slab model of the orthorhombic Pca21 ZrO2 (110) surface (free-standing, 8 cation layers), polar axis ∥ c, 1 (3 O → 2 N)/37 Å² per face by one-shot HSE06 on r2SCAN+rVV10 orbitals and geometries (remark: not checked against measurements; the k-mesh can miss a band edge) → ionisation energy (mean of both faces) 5.87 eV, mean of the top- and bottom-surface EAs 1.55 eV, calculated energy gap (counting any surface states) 4.3 eV
free-standing cubic (P-43m) HfO2(111) slab with 4 cation layers, bare slab, symmetry preserved by one-shot HSE06 on r2SCAN+rVV10 orbitals and geometries (remark: this method missed its lab check; keeps its phase only while its symmetry is held; the k-mesh can miss a band edge) → bulk-referenced ionization potential on the side with the higher vacuum level 8.43 eV, E_vac − E_VBM(bulk) on the side with the lower vacuum level 8.38 eV